RuAl (CsCl structure) Σ3 (111)[1-10] STGB containing Ag substituted for Ru, 3.24 solute atoms per nm² by DFT-r2SCAN (remark: the solute's site lies off the boundary plane) → minimum Ag-Al internuclear distance 2.66 angstrom, minimum Ag-Ru internuclear distance 2.91 angstrom, Q_Bader of solute Ag -0.88 e, Δδn (normal expansion, relative to clean GB) 0.10 angstrom